{"formula": "germanium dangling bond with two Si back-bonds and one Ge back-bond near the SiO2/Si0.75Ge0.25(001) interface, Si0.75Ge0.25 relaxed", "case": "1.4 Å into the Si0.75Ge0.25 from interface 1, total charge +1, reaction: Ge-H + H on an anion → bare Ge + H2", "xc": "r2SCAN + harmonic transition-state theory", "remark": "one path at one site in one model; only H's modes are counted; no tunnelling; the same calculation in HSE06 missed its lab check", "kinetic isotope effect on the reverse rate, hydrogen over deuterium (at 125 °C)": 2.3, "kinetic isotope effect on the reverse rate, hydrogen over deuterium (at 400 °C)": 2.1}